We ran vdW-DF3-opt2 on a Ti dopant on a Sc site (site 3 of 4) in YSc7N8 [Pmmm] (1/14 substitution) (remark: doubtful: it includes the strain energy of another functional's geometry) and found that its substitution energy is 0.38 eV.
When Sn substituting for Fe in FeAl6 [Cmcm] (1 in 4) is calculated with HSE06, the substitution energy is 3.00 eV.